Relaxed structures from a DFT study of SiHI2 adsorbed on Si-terminated PtSi(011) (axes b < a < c) precovered with 4.4 PF3 per nm²

They can include metastable forms and reference structures, such as a clean host or a free molecule. Learned potentials proposed many of the starting structures, and made any amorphous part.

A slab (F21HI2P7Pt48Si49), relaxed in rev-vdW-DF2 with the first 48 atoms held:
128
Lattice="13.2958 0 0 -5.9615 11.8844 0 0 0 25" pbc="T T F"
Si 6.135 1.099 6
Si 12.101 1.52 6
Si 1.321 4.07 6
Si 7.286 4.491 6
Si -3.494 7.041 6
Si 2.472 7.462 6
Si 4.988 10.012 6
Si -2.342 10.433 6
Pt 3.877 0.831 6.859
Pt 8.06 2.352 6.859
Pt -0.938 3.802 6.859
Pt 3.245 5.323 6.859
Pt 7.544 6.773 6.859
Pt -1.569 8.294 6.859
Pt 2.729 9.744 6.859
Pt 6.912 11.265 6.859
Pt 10.164 0.376 7.21
Pt 1.167 1.826 7.21
Pt 5.35 3.347 7.21
Pt 9.648 4.797 7.21
Pt 0.535 6.318 7.21
Pt 4.834 7.768 7.21
Pt -4.279 9.289 7.21
Pt 0.019 10.739 7.21
Si 7.906 0.108 8.069
Si 10.422 2.658 8.069
Si 3.091 3.079 8.069
Si 5.607 5.629 8.069
Si -1.723 6.051 8.069
Si 0.793 8.601 8.069
Si 6.758 9.022 8.069
Si -4.021 11.572 8.069
Si 4.608 0.151 9.099
Si 7.124 2.701 9.099
Si -0.206 3.122 9.099
Si 2.31 5.672 9.099
Si 8.275 6.093 9.099
Si -2.505 8.643 9.099
Si 3.461 9.065 9.099
Si 5.977 11.615 9.099
Pt 0.567 0.984 9.958
Pt 4.866 2.433 9.958
Pt 9.049 3.955 9.958
Pt 0.051 5.405 9.958
Pt 4.234 6.926 9.958
Pt 8.533 8.376 9.958
Pt -0.58 9.897 9.958
Pt 3.719 11.347 9.958
Pt 6.948 0.494 10.249
Pt 5.795 9.401 10.225
Pt -3.298 10.852 10.247
Pt 2.119 3.438 10.312
Pt 6.311 4.924 10.289
Pt -2.675 6.377 10.268
Pt 1.533 7.9 10.253
Pt 11.247 1.996 10.433
Si 2.828 1.278 11.037
Si 6.531 7.248 11.03
Si 1.733 10.211 11.007
Si 8.977 1.652 11.062
Si 7.731 10.616 11.114
Si -1.832 4.253 11.246
Si -0.729 7.591 11.185
Si 4.059 4.644 11.254
Si 7.954 3.997 12.242
Si 0.715 4.485 12.201
Si 9.197 7.502 12.247
Si 5.551 1.605 12.261
Si 3.238 7.092 12.255
Si -1.659 9.979 12.306
Si 4.318 10.662 12.385
Si 12.399 1.401 12.602
Pt 0.307 11.26 12.845
Pt 9.949 5.207 12.911
Pt 0.903 6.786 12.93
Pt 5.195 8.383 12.879
Pt 1.421 2.345 13.05
Pt 7.277 6.234 13.034
Pt 2.394 9.252 13.042
Pt -3.99 9.791 12.985
Pt 3.525 0.338 13.07
Pt 5.62 3.874 13.069
Pt 7.954 1.727 13.185
Pt 6.642 10.854 13.216
Pt -1.756 7.714 13.49
Pt 3.074 5.014 13.648
Si -1.074 5.075 13.676
Si 3.723 2.635 13.951
Si 1.294 0.098 14.109
Si 9.881 3.024 14.086
Si 7.317 8.532 14.093
Si 0.278 9.041 14.144
Si 5.22 6.299 14.247
Pt 10.409 0.513 14.268
Si 2.243 11.335 14.341
Pt -1.078 2.817 14.661
P -2.43 7.733 15.643
P 2.398 5.717 15.68
F 7.07 3.658 16.01
F 2.662 7.222 16.017
P 8.597 3.328 16.091
F 0.891 5.663 16.136
F 9.839 6.652 16.124
P 0.765 10.432 16.059
P 6.335 7.5 16.19
F -3.173 8.999 16.185
F 4.56 9.936 16.34
P 4.843 11.487 16.26
Si 1.683 0.533 16.45
I 3.988 1.826 16.466
F -0.784 10.407 16.553
F 7.232 6.298 16.717
F -1.354 7.572 16.774
H 0.849 1.642 16.949
P -0.947 3.408 16.854
F 6.313 11.471 16.852
F 8.534 2.033 16.953
F 3.034 5.076 16.97
F 0.995 11.761 16.979
F 7.029 8.627 17.124
F 1.41 9.43 17.109
F 9.029 4.336 17.201
F -1.622 4.799 17.182
F 5.118 7.342 17.226
F 4.1 11.879 17.59
F 0.321 3.622 17.786
F 11.506 2.523 17.867
I -3.991 11.041 18.471

A slab (F21HI2P7Pt48Si49), relaxed in rev-vdW-DF2 with the first 48 atoms held:
128
Lattice="13.2958 0 0 -5.9615 11.8844 0 0 0 25" pbc="T T F"
Si 6.135 1.099 6
Si 12.101 1.52 6
Si 1.321 4.07 6
Si 7.286 4.491 6
Si -3.494 7.041 6
Si 2.472 7.462 6
Si 4.988 10.012 6
Si -2.342 10.433 6
Pt 3.877 0.831 6.859
Pt 8.06 2.352 6.859
Pt -0.938 3.802 6.859
Pt 3.245 5.323 6.859
Pt 7.544 6.773 6.859
Pt -1.569 8.294 6.859
Pt 2.729 9.744 6.859
Pt 6.912 11.265 6.859
Pt 10.164 0.376 7.21
Pt 1.167 1.826 7.21
Pt 5.35 3.347 7.21
Pt 9.648 4.797 7.21
Pt 0.535 6.318 7.21
Pt 4.834 7.768 7.21
Pt -4.279 9.289 7.21
Pt 0.019 10.739 7.21
Si 7.906 0.108 8.069
Si 10.422 2.658 8.069
Si 3.091 3.079 8.069
Si 5.607 5.629 8.069
Si -1.723 6.051 8.069
Si 0.793 8.601 8.069
Si 6.758 9.022 8.069
Si -4.021 11.572 8.069
Si 4.608 0.151 9.099
Si 7.124 2.701 9.099
Si -0.206 3.122 9.099
Si 2.31 5.672 9.099
Si 8.275 6.093 9.099
Si -2.505 8.643 9.099
Si 3.461 9.065 9.099
Si 5.977 11.615 9.099
Pt 0.567 0.984 9.958
Pt 4.866 2.433 9.958
Pt 9.049 3.955 9.958
Pt 0.051 5.405 9.958
Pt 4.234 6.926 9.958
Pt 8.533 8.376 9.958
Pt -0.58 9.897 9.958
Pt 3.719 11.347 9.958
Pt -2.674 6.44 10.24
Pt 1.549 7.884 10.242
Pt 6.97 0.483 10.292
Pt 11.155 1.962 10.255
Pt 2.146 3.479 10.295
Pt 6.33 4.931 10.289
Pt 5.819 9.412 10.309
Pt -3.305 10.874 10.277
Si 2.894 1.307 11.028
Si -1.933 4.265 11.034
Si 6.534 7.243 11.084
Si -0.672 7.561 11.097
Si 1.765 10.194 11.069
Si 8.914 1.673 11.236
Si 4.096 4.625 11.282
Si 7.769 10.566 11.286
Si 9.207 7.607 12.239
Si -1.567 10.045 12.238
Si -0.365 1.15 12.283
Si 5.62 1.623 12.259
Si 8.015 4.14 12.298
Si 0.786 4.575 12.255
Si 3.29 7.11 12.308
Si 4.506 10.526 12.251
Pt 10.009 5.401 12.846
Pt 3.717 0.319 13.018
Pt 10.565 0.935 12.986
Pt 1.659 2.412 12.951
Pt 0.955 6.833 13.008
Pt 5.279 8.372 13.034
Pt 0.494 11.309 12.979
Pt -1.146 3.319 13.051
Pt 5.686 3.874 13.084
Pt -3.903 9.861 13.104
Pt 7.266 6.324 13.158
Pt -1.759 7.793 13.216
Pt 2.526 9.281 13.166
Pt 7.946 1.964 13.582
Pt 3.107 4.944 13.655
Pt 6.812 10.931 13.682
Si 0.236 9.03 13.906
Si 7.563 8.551 14.143
Si 2.796 11.505 14.067
Si 1.635 0.3 14.215
Si 3.772 2.519 14.225
Si 10.038 3.314 14.197
Si -1.211 5.546 14.152
Si 5.149 6.194 14.298
P 2.201 5.184 15.711
P 7.358 2.014 15.774
P 6.241 11.526 15.799
H 6.739 8.065 16.05
F 0.892 4.398 16.059
P 10.858 4.653 16.125
P -0.24 9.415 16.105
F 12.639 1.082 16.243
P 2.71 1.184 16.237
F 1.737 6.594 16.225
F 6.51 0.814 16.325
F 4.767 11.596 16.341
F 6.511 3.192 16.359
F -1.476 10.316 16.368
Si 5.569 7.15 16.463
F 9.396 5.014 16.675
F 8.509 1.984 16.844
F 1.816 2.219 17.034
F 11.277 3.413 17.035
F 3.08 4.778 16.952
F -0.577 8.168 16.963
F 0.827 10.103 17.007
F 6.877 10.705 16.981
F 4.046 1.304 17.12
F -1.741 5.718 17.128
F -3.71 8.304 17.067
F -3.718 11.765 17.09
I 3.879 8.629 17.502
I 6.427 5.781 18.328
P -4.02 8.605 18.61
F -2.707 9.46 18.915
F -3.495 7.229 19.208

A slab (F21HI2P7Pt48Si49), relaxed in rev-vdW-DF2 with the first 48 atoms held:
128
Lattice="13.2958 0 0 -5.9615 11.8844 0 0 0 25" pbc="T T F"
Si 6.135 1.099 6
Si 12.101 1.52 6
Si 1.321 4.07 6
Si 7.286 4.491 6
Si -3.494 7.041 6
Si 2.472 7.462 6
Si 4.988 10.012 6
Si -2.342 10.433 6
Pt 3.877 0.831 6.859
Pt 8.06 2.352 6.859
Pt -0.938 3.802 6.859
Pt 3.245 5.323 6.859
Pt 7.544 6.773 6.859
Pt -1.569 8.294 6.859
Pt 2.729 9.744 6.859
Pt 6.912 11.265 6.859
Pt 10.164 0.376 7.21
Pt 1.167 1.826 7.21
Pt 5.35 3.347 7.21
Pt 9.648 4.797 7.21
Pt 0.535 6.318 7.21
Pt 4.834 7.768 7.21
Pt -4.279 9.289 7.21
Pt 0.019 10.739 7.21
Si 7.906 0.108 8.069
Si 10.422 2.658 8.069
Si 3.091 3.079 8.069
Si 5.607 5.629 8.069
Si -1.723 6.051 8.069
Si 0.793 8.601 8.069
Si 6.758 9.022 8.069
Si -4.021 11.572 8.069
Si 4.608 0.151 9.099
Si 7.124 2.701 9.099
Si -0.206 3.122 9.099
Si 2.31 5.672 9.099
Si 8.275 6.093 9.099
Si -2.505 8.643 9.099
Si 3.461 9.065 9.099
Si 5.977 11.615 9.099
Pt 0.567 0.984 9.958
Pt 4.866 2.433 9.958
Pt 9.049 3.955 9.958
Pt 0.051 5.405 9.958
Pt 4.234 6.926 9.958
Pt 8.533 8.376 9.958
Pt -0.58 9.897 9.958
Pt 3.719 11.347 9.958
Pt 6.965 0.517 10.278
Pt 11.153 1.958 10.276
Pt 2.161 3.456 10.315
Pt 6.344 4.922 10.276
Pt -2.663 6.462 10.275
Pt 1.526 7.9 10.276
Pt 5.814 9.403 10.275
Pt -3.286 10.859 10.283
Si 2.888 1.281 11.049
Si -1.917 4.275 11.016
Si 6.564 7.236 11.026
Si 1.734 10.22 11.012
Si 7.781 10.541 11.246
Si 8.932 1.643 11.282
Si 4.116 4.635 11.261
Si -0.709 7.6 11.271
Si 5.636 1.612 12.227
Si 0.841 4.538 12.232
Si 9.28 7.557 12.246
Si 4.452 10.491 12.218
Si -0.366 1.096 12.279
Si 8.151 4.07 12.307
Si 3.291 7.061 12.281
Si -1.551 10.053 12.296
Pt 10.15 5.401 12.902
Pt 5.309 8.33 12.927
Pt 0.462 11.345 12.905
Pt 10.566 0.839 13.024
Pt 1.64 2.362 13.045
Pt -1.1 3.269 13.01
Pt 7.356 6.229 13.015
Pt 0.916 6.791 13
Pt 2.502 9.221 13.01
Pt 3.654 0.343 13.108
Pt 5.768 3.854 13.058
Pt -3.898 9.787 13.081
Pt 6.78 10.827 13.577
Pt 8.064 1.979 13.689
Pt 3.146 4.961 13.657
Pt -1.615 7.937 13.658
Si 3.897 2.614 13.992
Si -1.005 5.5 14.104
Si 2.583 11.418 14.126
Si 1.514 0.156 14.244
Si 5.28 6.225 14.232
Si 7.447 8.403 14.195
Si 10.176 3.318 14.254
Si 0.465 9.24 14.254
P 5.911 11.068 15.638
P 2.387 5.344 15.755
P -2.201 8.393 15.791
P 7.792 2.391 15.885
F 4.528 10.429 15.99
F 1.716 6.701 16.14
P -2.059 4.532 16.158
F -2.583 9.872 16.153
P 1.463 10.437 16.172
F 11.657 0.608 16.265
F 7.442 3.852 16.312
F 1.288 4.371 16.316
P 6.254 7.225 16.269
F -3.416 7.65 16.44
Si 1.571 0.914 16.522
I 3.85 2.029 16.64
F 6.711 1.646 16.749
H 0.629 2.023 16.82
F 9.014 2.129 16.835
F 6.723 10.437 16.827
F -1.508 3.232 16.897
F 4.998 8.005 16.856
F -1.139 8.172 16.921
F 1.96 9.143 16.949
F 0.083 10.791 16.908
F 9.903 4.856 16.979
F 3.402 5.281 16.953
F -1.194 5.521 17.118
F 6.139 5.878 17.128
F 2.293 11.412 17.18
F 7.323 7.83 17.31
I -4.194 11.515 18.63

A slab (F21HI2P7Pt48Si49), relaxed in rev-vdW-DF2 with the first 48 atoms held:
128
Lattice="13.2958 0 0 -5.9615 11.8844 0 0 0 25" pbc="T T F"
Si 6.135 1.099 6
Si 12.101 1.52 6
Si 1.321 4.07 6
Si 7.286 4.491 6
Si -3.494 7.041 6
Si 2.472 7.462 6
Si 4.988 10.012 6
Si -2.342 10.433 6
Pt 3.877 0.831 6.859
Pt 8.06 2.352 6.859
Pt -0.938 3.802 6.859
Pt 3.245 5.323 6.859
Pt 7.544 6.773 6.859
Pt -1.569 8.294 6.859
Pt 2.729 9.744 6.859
Pt 6.912 11.265 6.859
Pt 10.164 0.376 7.21
Pt 1.167 1.826 7.21
Pt 5.35 3.347 7.21
Pt 9.648 4.797 7.21
Pt 0.535 6.318 7.21
Pt 4.834 7.768 7.21
Pt -4.279 9.289 7.21
Pt 0.019 10.739 7.21
Si 7.906 0.108 8.069
Si 10.422 2.658 8.069
Si 3.091 3.079 8.069
Si 5.607 5.629 8.069
Si -1.723 6.051 8.069
Si 0.793 8.601 8.069
Si 6.758 9.022 8.069
Si -4.021 11.572 8.069
Si 4.608 0.151 9.099
Si 7.124 2.701 9.099
Si -0.206 3.122 9.099
Si 2.31 5.672 9.099
Si 8.275 6.093 9.099
Si -2.505 8.643 9.099
Si 3.461 9.065 9.099
Si 5.977 11.615 9.099
Pt 0.567 0.984 9.958
Pt 4.866 2.433 9.958
Pt 9.049 3.955 9.958
Pt 0.051 5.405 9.958
Pt 4.234 6.926 9.958
Pt 8.533 8.376 9.958
Pt -0.58 9.897 9.958
Pt 3.719 11.347 9.958
Pt 6.964 0.514 10.285
Pt 11.156 1.958 10.264
Pt 2.165 3.457 10.325
Pt 6.342 4.923 10.275
Pt -2.665 6.459 10.273
Pt 1.527 7.897 10.27
Pt 5.82 9.415 10.274
Pt -3.287 10.861 10.282
Si -1.915 4.273 11.014
Si 6.564 7.238 11.016
Si 1.731 10.218 11.008
Si 2.89 1.279 11.057
Si 8.928 1.651 11.268
Si 4.113 4.637 11.274
Si -0.702 7.59 11.266
Si 7.783 10.548 11.267
Si 5.643 1.598 12.235
Si 0.836 4.522 12.239
Si 9.287 7.555 12.242
Si 4.46 10.483 12.209
Si -0.358 1.082 12.291
Si 8.135 4.073 12.306
Si 3.298 7.04 12.291
Si -1.536 10.05 12.299
Pt 10.14 5.391 12.894
Pt 5.306 8.327 12.903
Pt 0.483 11.329 12.932
Pt 10.559 0.839 12.978
Pt -1.114 3.255 13.005
Pt 5.75 3.853 13.042
Pt 7.344 6.237 13.012
Pt 0.924 6.773 12.998
Pt 2.507 9.202 12.99
Pt 3.668 0.338 13.118
Pt 1.644 2.354 13.053
Pt -3.888 9.795 13.075
Pt -1.612 7.911 13.637
Pt 6.784 10.831 13.644
Pt 8.046 1.971 13.68
Pt 3.155 4.971 13.705
Si 3.892 2.614 14.006
Si -1.024 5.473 14.116
Si 2.641 11.399 14.108
Si 10.136 3.298 14.232
Si 7.46 8.425 14.15
Si 1.537 0.151 14.274
Si 5.291 6.252 14.275
Si 0.484 9.218 14.257
P 5.842 11.099 15.672
P 2.309 5.287 15.778
P -2.178 8.382 15.767
P 7.594 2.233 15.864
F 11.02 0.502 16.107
F -2.372 9.899 16.117
F 4.822 10.004 16.134
P -2.108 4.451 16.15
F 1.519 6.578 16.166
P 6.429 7.357 16.197
P 1.663 10.286 16.214
F 1.253 4.23 16.27
F 6.88 3.526 16.395
F -3.479 7.79 16.411
F 6.66 1.168 16.548
Si 1.651 0.774 16.601
I 3.83 2.09 16.688
F 7.303 6.139 16.706
F 2.377 8.96 16.714
F 8.772 2.174 16.894
F 11.713 3.115 16.853
F 9.838 4.777 16.947
F -1.166 8.026 16.907
F 6.784 11.06 16.937
H 0.627 1.785 16.988
F 3.277 5.268 17.014
F -1.247 5.386 17.162
F 5.168 7.264 17.189
F 7.133 8.444 17.174
F 0.396 10.358 17.195
F 2.535 11.232 17.206
I -3.892 11.314 18.642

A slab (F21P7Pt48Si48), relaxed in rev-vdW-DF2 with the first 48 atoms held:
124
Lattice="13.2958 0 0 -5.9615 11.8844 0 0 0 25" pbc="T T F"
Si 6.135 1.099 6
Si 12.101 1.52 6
Si 1.321 4.07 6
Si 7.286 4.491 6
Si -3.494 7.041 6
Si 2.472 7.462 6
Si 4.988 10.012 6
Si -2.342 10.433 6
Pt 3.877 0.831 6.859
Pt 8.06 2.352 6.859
Pt -0.938 3.802 6.859
Pt 3.245 5.323 6.859
Pt 7.544 6.773 6.859
Pt -1.569 8.294 6.859
Pt 2.729 9.744 6.859
Pt 6.912 11.265 6.859
Pt 10.164 0.376 7.21
Pt 1.167 1.826 7.21
Pt 5.35 3.347 7.21
Pt 9.648 4.797 7.21
Pt 0.535 6.318 7.21
Pt 4.834 7.768 7.21
Pt -4.279 9.289 7.21
Pt 0.019 10.739 7.21
Si 7.906 0.108 8.069
Si 10.422 2.658 8.069
Si 3.091 3.079 8.069
Si 5.607 5.629 8.069
Si -1.723 6.051 8.069
Si 0.793 8.601 8.069
Si 6.758 9.022 8.069
Si -4.021 11.572 8.069
Si 4.608 0.151 9.099
Si 7.124 2.701 9.099
Si -0.206 3.122 9.099
Si 2.31 5.672 9.099
Si 8.275 6.093 9.099
Si -2.505 8.643 9.099
Si 3.461 9.065 9.099
Si 5.977 11.615 9.099
Pt 0.567 0.984 9.958
Pt 4.866 2.433 9.958
Pt 9.049 3.955 9.958
Pt 0.051 5.405 9.958
Pt 4.234 6.926 9.958
Pt 8.533 8.376 9.958
Pt -0.58 9.897 9.958
Pt 3.719 11.347 9.958
Pt 6.349 4.93 10.243
Pt 6.97 0.518 10.286
Pt 11.153 1.956 10.274
Pt 2.163 3.46 10.289
Pt -2.659 6.457 10.277
Pt 1.52 7.892 10.275
Pt 5.819 9.417 10.27
Pt -3.288 10.864 10.254
Si -1.915 4.271 11.016
Si 6.567 7.234 11.009
Si 1.736 10.214 11.009
Si 2.882 1.284 11.073
Si 8.931 1.646 11.291
Si 4.121 4.61 11.251
Si -0.7 7.586 11.293
Si 7.784 10.552 11.259
Si 5.636 1.597 12.226
Si 9.3 7.539 12.247
Si 4.457 10.493 12.221
Si -0.355 1.102 12.292
Si 8.145 4.063 12.308
Si 0.826 4.545 12.261
Si 3.272 7.022 12.307
Si -1.53 10.043 12.315
Pt 10.144 5.372 12.909
Pt 5.284 8.307 12.875
Pt 0.49 11.316 12.918
Pt 10.545 0.849 13.024
Pt 1.677 2.383 12.989
Pt -1.13 3.26 13.012
Pt 5.774 3.862 12.974
Pt 7.357 6.241 13.003
Pt 2.508 9.206 12.997
Pt -3.887 9.798 13.02
Pt 3.673 0.325 13.106
Pt 0.915 6.795 13.061
Pt 3.173 4.885 13.618
Pt 6.772 10.811 13.585
Pt 7.998 1.965 13.698
Pt -1.643 7.915 13.669
Si -1.019 5.472 14.147
Si 7.434 8.423 14.143
Si 2.645 11.409 14.128
Si 1.522 0.233 14.216
Si 4.007 2.528 14.171
Si 5.274 6.212 14.219
Si 10.109 3.268 14.262
Si 0.47 9.208 14.262
P 6.085 11.134 15.739
P 7.29 2.231 15.831
P 2.503 4.952 15.786
P -2.298 8.327 15.798
F 11.372 0.591 16.182
F 1.335 4.001 16.224
P -2.088 4.421 16.188
P 6.376 7.308 16.189
F -2.733 9.777 16.207
P 1.643 10.288 16.201
F 6.606 3.561 16.286
F 5.024 10.135 16.325
F 6.234 1.217 16.396
F 1.991 6.286 16.417
F -3.509 7.523 16.386
F 7.287 6.099 16.649
F 2.398 8.984 16.692
F -1.413 3.128 16.813
F 3.558 4.553 16.875
F -1.255 8.081 16.935
F 7.173 11.062 16.862
F 8.371 2.13 16.957
F 9.875 4.577 17.062
F -1.283 5.429 17.172
F 5.108 7.115 17.159
F 7.034 8.376 17.209
F 0.376 10.322 17.179
F 2.469 11.281 17.18
